Simulation summary

crystal  space group  system  theory  remark  result
rutile SnO2(100)  -  11.9 Å film  r²SCAN  doubtful: it includes the strain energy of another functional's geometry  specific surface energy 1.52 J m⁻²
PtSnS(001)  P2_13, cubic  9.2 Å film  GGA-PBEsol  -  VBM depth below vacuum 5.11 eV